Simulation summary

a-InGaZnO4 (low density, 4.75 g/cc), H atom (of a hydroxyl; nearest O at 0.968 and 2.53 Å; its O has In at 2.06 Å (which has 4 O), In at 2.30 Å (5 O)) at interstitial H (charge +1; as a hydroxyl; nearest metals In at 2.6 Å, In at 2.6 Å, Zn at 3.7 Å, Zn at 3.7 Å and Zn at 3.8 Å) by LAK on r²SCAN geometries (remark: such values missed their lab check, which had only other elements; a learned potential made the glass) => ²H C_Q 0.298 MHz, asymmetry parameter of the nuclear quadrupole interaction 0.10